formula & space group & system & theory & remark & log10 of the sulfur solubility (atoms per host atom) at 100 °C & log10 of the sulfur solubility (atoms per host atom) at 400 °C & log10 of the sulfur solubility (atoms per host atom) at 800 °C \\
\hline
TaSi2 & P6222 & interstitial S, S takes a site of Si and pushes that atom out, under 1 bar each of H2S and H2, if no compound forms & RPBE on rescaled r²SCAN geometries & not checked against measurements & -75.8 & -43.1 & -27.7 \\
Ni$_3$Si & Pm$\bar{3}$m, #221 & S$_{i}$, p(H$_2$S) = p(H$_2$) = 1 bar, assuming no compound formation & RPBE on rescaled r²SCAN geometries & not checked against measurements; the small cell strains the interstitial, raising its energy & -56.9 & -32.5 & -21.1 \\
Ta & P4$_2$/mnm, #136 & S$_{i}$, p(S$_2$) = 1 bar, compound formation neglected & PBEsol on rescaled r²SCAN geometries & not checked against measurements; beyond the dilute limit, so only a formal value & 13.5 & 4.9 & 1.0 \\